Within RPBE on r2SCAN geometries, Mo solute in ScAl [Pm-3m, no. 221] (chemical potentials bounded by the elemental phases or spontaneous vacancy formation, competing compounds not considered) (remark: the same calculation in r2SCAN missed its lab check; this route is in doubt) is found to have an equilibrium E_a for Sc-vacancy-assisted diffusion from the ground-state site, Sc-rich of 4.60 eV, an equilibrium activation energy for diffusion by the Al vacancy mechanism, relative to its most stable site (Sc-rich limit) of 3.10 eV, an equilibrium activation energy for diffusion by the Sc vacancy mechanism, relative to its most stable site (Al-rich limit) of 2.00 eV and an equilibrium E_a for Al-vacancy-assisted diffusion from the ground-state site, Al-rich of 3.97 eV.